Crystal  Case  Functional  Remark  Result
Wulff shape of tetragonal (P42/nmc) HfO2  indexed on the primitive cell, bare, built from the faces (001), (100), (101), (110), (112)  r²SCAN+rVV10  not checked against measurements  area share of the (101) faces 76 %; area share of the (001) faces 8 %; area share of the (110) faces 6 %; area share of the (100) faces 10 %; area share of the (112) faces 0.0 %
Wulff shape of polar orthorhombic (Pca21) ZrO2  polar axis c, bare, built from the faces (001), (010), (011), (100), (101), (110), (111)  r²SCAN+rVV10  not checked against measurements  area share of the (101) faces 0.0 %